Computed values

Task: estimate the N12-SX result for CrBrI2 (Ama2) (remark: not the ground state).
Answer: magnetization M 0.75 μ_B/atom

Task: estimate the DFT-LDA result for Pb2MgSe3 (Immm).
Answer: calculated direct band gap 1.018 eV